DFT results

Crystal & Space group & Theory & Rms displacement along one axis at 298 K (Sb) [Å] & Rms displacement along one axis at 298 K (O) [Å] & Rms displacement along one axis at 298 K (Se) [Å] \\
\hline
Sb₂OSe₂ & C2/m, No. 12 & r²SCAN+rVV10 & 0.122 & 0.116 & 0.110 \\